First-principles data

Task: estimate the r²SCAN result for AsSbSc2Ti2 in I4mm, tetragonal.
Answer: E_form -0.94 eV atom⁻¹

Task: estimate the r²SCAN result for CuEuGdO4 in I4mm, tetragonal.
Answer: E_form -2.68 eV atom⁻¹